formula; symmetry; case; functional; remark; result
triclinic BaCa(O₂)₂(001); P1̄, No. 2; terminated by O over Ba, from the bulk band edges; r²SCAN; -; ionization potential 4.66 eV
Pb₀.₇₄₃Ge₀.₂₅₇Te; Fm3̄m, No. 225; random solid solution; HSE06; The cell didn't keep the structure that is given, since the atoms of one kind of site moved 0.10 Å together, so its values are those of a distorted form; separation between the VBM and the conduction-band edge close to wave vector (0.47, 0.47, 0.33) 1.39 eV
rhombohedral barium strontium tungsten oxide Ba₂SrWO₆; R3̄, No. 148; lithium on the strontium site (LiSr), under the most favorable growth conditions for the defect; r²SCAN with HSE06 band edges; -; midgap formation energy 0.13 eV
Ge₄Te₃Se; #160; Ge-site Tb, site 9b at 0.16 0.84 0.33, in the growth that favours it most; r²SCAN+rVV10 with HSE06 band edges; -; midgap formation energy 0.79 eV
tetragonal Fe₅Si₂B(101); I4/mcm, No. 140; terminated by Fe over Si; r²SCAN; -; work function φ 4.31 eV
orthorhombic tantalum platinum selenide Ta₂Pt₃Se₈; Pbam, No. 55; arsenic on the selenium site (AsSe), Wyckoff site 4g, x = 0.03, y = 0.84, z = 0; r²SCAN with HSE06 band edges; -; "unpaired electron number in the q = +1 state 0.00; unpaired electron number in the q = 0 state 1; unpaired electron number in the q = -1 state 0.00"
wakefieldite (YVO₄); -; molybdenum on the vanadium site (Mo_{V}); r²SCAN with HSE06 band edges; further charges may be stable; 300 K emission peak width (FWHM) for capture of a VBM hole by the 0 charge state 0.73 eV
orthorhombic strontium niobium oxide SrNb₈O₁₄(110); Pbam, No. 55; terminated by Nb over 2 O; r²SCAN; -; work function φ 4.37 eV
rhombohedral zirconium niobium carbide ZrNbC₂(101̄4); R3̄m, No. 166; terminated by ZrNbC₂ over ZrNbC₂; r²SCAN; -; mean tensile surface stress (τ_11 + τ_22)/2 3.3 N/m
orthorhombic Ba(NO₃)Cl(100); Pnma, No. 62; terminated by Ba over O; r²SCAN; -; outward displacement of the outermost Ba atoms relative to the slab centre -0.15 Å
V2O3; Iba2; (011) surface, ending in O over VO, O and 2 V, from the bulk band edges; r²SCAN+U; -; conduction band minimum below the vacuum level 3.34 eV
tetragonal PbTiO₃; -; nitrogen on the oxygen site (NO), Wyckoff 2c, x = 0.5, y = 0, z = 0.35; r²SCAN with HSE06 band edges; -; "unpaired electron number in the q = +3 state 0.00; unpaired electron number in the q = +2 state 1; unpaired electron number in the q = +1 state 0.00; unpaired electron number in the q = -1 state 0.00"